Simulation summary

Ru$_{3}$Ti (P6$_{3}$/mmc, No. 194) by AM05 => volume 13.6 Å³/atom
CsLiTe (P4/nmm) by DFT (PBEsol) => volume 33.8 Å³/atom
YZrIr2Al (I-4m2) by vdW-DF-cx => volume 19.6 Å³/atom
eta-Ti$_{3}$N$_{2}$ by DFT (PBEsol) => volume 10.9 Å³/atom
CdAu$_{2}$GeSeSTe$_{2}$ (Cm, No. 8) by MACE-MPA-0 (machine-learned potential) => volume 28.8 Å³/atom
SnVHf (I4/mmm, No. 139) by DFT (PBEsol) => volume 18.7 Å³/atom
ordered Ga$_{0.75}$Al$_{0.25}$P (Cm, No. 8) by MACE-MPA-0 (machine-learned potential) => volume 20.8 Å³/atom
Ga$_{2}$Al$_{2}$P$_{3}$As (P3m1, No. 156) by r2SCAN meta-GGA => volume 21.0 Å³/atom
YGaAlAs3 (C2221) by DFT (PBEsol) => volume 25.9 Å³/atom
PdWSi$_{2}$ (P4/mmm, No. 123) by PET-OMAD-S (machine-learned potential) => volume 13.8 Å³/atom
HfWSi2C4 (P3m1) by r2SCAN+SOC => volume 12.3 Å³/atom
ordered MgSb$_{1.5}$As$_{0.5}$ (C2, No. 5) by HSE06 hybrid DFT => volume 29.1 Å³/atom